First-principles data

compound & symmetry & system & experimental value & functional & remark & result \\
\hline
CoPdNi4 & P4mm & - & - & r2SCAN & - & calculated band gap 0.00 eV \\
MgCuP & F-43m, #216 & (1 1 0) surface plane, 4.1 Å thick film & - & PET-OMat-S (machine-learned potential) & - & surface energy 0.65 J/m2 \\
Cu$_{5}$Al & P-62m, #189 & (10-10) surface plane, 3.8 Å thick film & - & vdW-DF3-opt2 & - & density of states within about 0.2 eV of the Fermi level 0.336 states/eV per atom \\
NbVO$_{5}$ & Pnma, #62 & tantalum replacing vanadium, 1 out of 4 & - & vdW-DF-C09 & doubtful: it includes the strain energy of another functional's geometry & substitution energy -0.89 eV \\
CoGe & Pnma, #62 & - & - & PBEsol & - & volume 12.7 Å³/atom \\
L10 NiFe & - & palladium replacing nickel, 1 out of 16 & - & r2SCAN & - & lattice constant a 2.526 Å; lattice constant c 3.551 Å; mean distance from the doped site to its 12 nearest neighbours 2.571 Å; change in volume per atom 1.503 % \\
CdSe & P4$_{2}$/mnm, #136 & (0 0 1) surface plane, 6.5 Å thick film & bulk CdSe (hexagonal): band gap 1.75 eV (A valence band) & r2SCAN & - & calculated band gap 1.80 eV \\
AgCd$_{2}$GaSe$_{4}$ & I-42m, #121 & - & - & HLE16 & - & mean electron mass 0.18 m_e \\
BaFeSi$_{3}$ & I4mm, #107 & - & - & MACE-MPA-0 (machine-learned potential) & - & bulk modulus 107 GPa \\
Ti$_{5}$CuSb$_{2}$ & C2/c, #15 & zinc replacing copper, 1 out of 4 & - & OFR2 & - & density of states within about 0.4 eV of the Fermi level 1.087 states/eV per atom \\
ScNbRuRh & F-43m, #216 & - & - & HSE06 & - & density of states within about 0.2 eV of the Fermi level 0.682 states/eV per atom; mean Fermi velocity 3.783 10⁵ m/s \\
TiRhCo$_{4}$ & F-43m, #216 & neutral rhodium antisite on the titanium site, periodic cell with 24 atoms & - & PBEsol+DMFT & - & largest lasting moment of a d shell in the paramagnet 0.664 μB; largest instantaneous moment of a d shell 1.599 μB \\
GdCuOSe & P4/nmm & I substituting for Se, 1 in 8 & - & vdW-DF2 & doubtful & net spin moment of the cell 55.22 μB; largest spin moment on one atom 6.689 μB \\
La$_{4}$YSn$_{3}$ & I4/mcm, #140 & (1 0 1) surface plane, 8.3 Å thick film & - & HISS & - & calculated band gap 0.00 eV \\
CoPd$_{2}$Se$_{4}$ & C2/m, #12 & - & - & r2SCAN+SOC & - & density of states within about 0.4 eV of the Fermi level 0.557 states/eV per atom; energy of mixing from Pd3Se4 and Co3Se4 in the C2/m structure 42.60 meV/atom \\
Mn$_{2}$Ag$_{2}$AlS$_{6}$ & - & (010)-oriented slab, ca. 10 Å thick, in the ordered crystal's own setting, outermost S sites occupied by O & - & PBEsol & - & largest spin moment on one atom 2.620 μB \\
K$_{4}$Mg$_{4}$As$_{2}$BiSb & I4mm, #107 & - & - & LDA & - & energy of formation -0.64 eV/atom \\
KGaTe$_{2}$ & C2/m, #12 & - & - & r2SCAN & - & lattice constant a 7.239 Å; lattice constant b 4.182 Å; lattice constant c 8.587 Å; density 4.846 g/cm³; mean distance to the nearest neighbour 3.033 Å; mean distance from K to its 6 nearest neighbours 3.522 Å \\
MnAlSi & Pnma, #62 & (0 1 0) surface plane, 9.1 Å thick film & - & LDA & - & net moment 0.28 μB/atom \\
V$_{2}$Al$_{3}$ & C2/m, #12 & neutral vacancy on the vanadium sublattice, 30-atom simulation cell, V-rich chemical potentials & - & r2SCAN & - & defect formation energy 2.22 eV \\
Ag$_{2}$Ga & P2/m, #10 & - & - & PBEsol & - & volume 16.4 Å³/atom \\
Mg2TiIn3S8 & R-3m & neutral S vacancy (next to 3 In and 1 Mg), 28-atom cell, from the pure elements & - & r2SCAN+rVV10 & - & defect formation energy 3.16 eV \\
Co$_{4}$Pd$_{3}$Ni$_{3}$ & Cm, #8 & iron replacing nickel (next to 5 Co, 4 Ni and 3 Pd), 1 out of 9 & - & PBEsol & - & density of states within about 0.4 eV of the Fermi level 1.094 states/eV per atom; spin polarisation near the Fermi level -68.40 %; net spin moment of the cell 32.66 μB; largest spin moment on one atom 2.854 μB \\
FeCo$_{5}$Pd & R3m, #160 & - & - & PBEsol & without LO-TO splitting & top optical phonon 294 cm-1 \\
Cu6SnO8 & Fm-3m & neutral Sn interstitial, 30-atom cell, from the pure elements & - & BEEF-vdW & doubtful: it includes the strain energy of another functional's geometry & defect formation energy 1.21 eV \\
Bi1 Hf1 O6 Sr2 & P21/c, monoclinic & (010) surface plane, 11.9 Å thick film & - & r2SCAN & - & surface energy 0.70 J/m2 \\
GdCuGa3 & I4mm & (100) surface, 8.2 Å film & - & HSE06 & - & work function 4.18 eV \\
Y$_{3}$GaSe$_{6}$ & Cmc2$_{1}$, #36 & - & - & Hartree-Fock & - & calculated band gap 8.39 eV \\
YSbS$_{3}$ & P2$_{1}$/m, #11 & (0 1 0) surface plane, 12.2 Å thick film & - & r2SCAN+SOC & doubtful: it includes the strain energy of another functional's geometry & surface energy 0.48 J/m2 \\
V$_{2}$MoO$_{6}$ & P4$_{2}$/mnm, #136 & (0 0 1) surface plane, 4.1 Å thick film & - & PBEsol+DMFT & - & largest lasting moment of a d shell in the paramagnet 0.767 μB; largest instantaneous moment of a d shell 1.715 μB \\
Ga$_{3}$NP$_{2}$ & I-4m2, #119 & - & - & HSE06 & - & calculated band gap 1.11 eV \\
Ba$_{3}$Hf$_{2}$ZrO$_{9}$ & P-3m1, #164 & nitrogen replacing oxygen (next to 1 Hf and 1 Zr), 1 out of 18 & - & HSE06 & doubtful: the run may have ended in a false, metastable or unconverged electronic or spin state & calculated widest gap near the Fermi level 2.445 eV; calculated gap between filled and empty levels 0.000 eV; largest spin moment on one atom 0.762 μB \\